DFT results

formula, theory, remark, "E_ads (vs. isolated atom, negative = bound) [eV]"
Sn adatom on Ni(100), r2SCAN+rVV10, this method missed its lab check on metal adatoms, -4.859
Sn adatom on W(110), PBEsol, the same calculation in r2SCAN+rVV10 missed its lab check on metal adatoms, -4.812
a single W adatom on two layers of pseudomorphic Ru on Ir(111), PBEsol, the same calculation in r2SCAN+rVV10 missed its lab check on metal adatoms; the added element's arrangement is assumed, -7.688
adsorbed Pd monomer on ML 1T-ZrS2, HSE06+D3(BJ)//r2SCAN+rVV10, the same calculation in r2SCAN+rVV10 missed its lab check on metal adatoms, -3.537
"lone Fe adatom on the H-terminated 4H-SiC(0001) surface, one H per top-layer Si", r2SCAN+rVV10, this method missed its lab check on metal adatoms, -1.836
one adsorbed Ni atom on the bare (100) surface of TiC, RPBE, the same calculation in r2SCAN+rVV10 missed its lab check on metal adatoms, -2.819
adsorbed F monomer on ML 1T-SnS2, rev-vdW-DF2, not checked against measurements; the program warned about an electronic state, -1.880
adsorbed N monomer on ML 1T-PtS2, PBEsol, "not checked against measurements; the adatom is metastable, as it's lower once it enters or rearranges the surface", -2.944